First-principles data

formula	case	functional	electron affinity χ [eV]
ordered Sn<sub>0.5</sub>Ge<sub>0.5</sub>F<sub>4</sub>	free-standing 2D crystal, on the lattice of TiSnF8	DFT-r2SCAN	6.58